{"formula": "Ti2CN", "sg": "R-3m", "case": "+2% biaxial strain in the (0001) plane", "xc": "DFT-r2SCAN", "(0001) out-of-plane strain [%]": -1.016}